Simulation summary

crystal	system	theory	result
aqueous [PdCl3(OH)]²⁻	square planar, singlet	B3LYP-D4/C-PCM with no outer waters	d(O–H) of the most positively charged hydrogen 0.970 Å; zero-point energy (ZPE) 41.9 kJ/mol; coordination number of palladium 4
water-solvated [Co(C4H2O4)(H2O)5] complex	octahedral, quartet, ligand bound by 1 carboxyl O; ligand, in any protonation state: maleate	B3LYP-D4/C-PCM with no outer waters	d(O–H) of the most positively charged hydrogen 0.971 Å; zero-point energy (ZPE) 482.4 kJ/mol; coordination number of cobalt 6
aqueous-phase [Sb(OH)(H2O)4]2+	distorted square-based pyramid, 2S+1 = 1	B3LYP-D4/C-PCM with no outer waters	d(O–H) of the most positively charged hydrogen 0.974 Å; zero-point energy (ZPE) 291.0 kJ/mol; coordination number of antimony 5
water-solvated [VOCl2(H2O)3] complex	distorted octahedral geometry, doublet spin state	B3LYP-D4/C-PCM with no outer waters	d(O–H) of the most positively charged hydrogen 0.973 Å; zero-point energy (ZPE) 208.3 kJ/mol; coordination number of vanadium 6
[SnF(OH)5]²⁻(aq)	octahedral, spin multiplicity 1	B3LYP-D4/C-PCM with no outer waters	d(O–H) of the most positively charged hydrogen 0.969 Å; zero-point energy (ZPE) 169.4 kJ/mol; coordination number of tin 6
[Pd(C2H3O2)(H2O)3]⁺(aq)	square planar, singlet, ligand bound by 1 carboxyl O; ligand, in any protonation state: acetate	B3LYP-D4/C-PCM with no outer waters	d(O–H) of the most positively charged hydrogen 0.975 Å; zero-point energy (ZPE) 334.4 kJ/mol; coordination number of palladium 4
[Ge(C6H4O2)(OH)4]²⁻(aq)	octahedral, singlet, ligand bound by 2 phenolic O; ligand, in any protonation state: catecholate	B3LYP-D4/C-PCM with no outer waters	d(O–H) of the most positively charged hydrogen 0.968 Å; zero-point energy (ZPE) 366.8 kJ/mol; coordination number of germanium 6
aqueous [VO2(C4H6O6)(H2O)3]⁺	distorted octahedral, singlet, ligand bound by 1 carboxyl O, protonated at alcohol O ×2 and carboxyl O ×2; ligand, in any protonation state: L-tartrate	B3LYP-D4/C-PCM with no outer waters	d(O–H) of the most positively charged hydrogen 0.973 Å; zero-point energy (ZPE) 522.1 kJ/mol; coordination number of vanadium 6
[Ge(C2O4)(OH)3(H2O)]⁻(aq)	distorted octahedral, singlet, ligand bound by 2 carboxyl O; ligand, in any protonation state: oxalate	B3LYP-D4/C-PCM with no outer waters	d(O–H) of the most positively charged hydrogen 0.972 Å; zero-point energy (ZPE) 240.4 kJ/mol; coordination number of germanium 6
aqueous [Cu(C7H5O2)(H2O)5]⁺	octahedral, doublet, ligand bound by 1 carboxyl O; ligand, in any protonation state: benzoate	B3LYP-D4/C-PCM with no outer waters	d(O–H) of the most positively charged hydrogen 0.972 Å; zero-point energy (ZPE) 594.3 kJ/mol; coordination number of copper 6
aqueous [VO2(H2PO4)(OH)]⁻	tetrahedral, singlet, ligand bound by 1 phosphoryl O, protonated at phosphoryl O ×2; ligand, in any protonation state: phosphate	B3LYP-D4/C-PCM with no outer waters	d(O–H) of the most positively charged hydrogen 0.973 Å; zero-point energy (ZPE) 152.2 kJ/mol; coordination number of vanadium 4
[Fe(CN)5(H2O)]²⁻(aq)	octahedral, doublet, ligand bound by 5 C; ligand, in any protonation state: cyanide	B3LYP-D4/C-PCM with no outer waters	d(O–H) of the most positively charged hydrogen 0.972 Å; zero-point energy (ZPE) 173.8 kJ/mol; coordination number of iron 6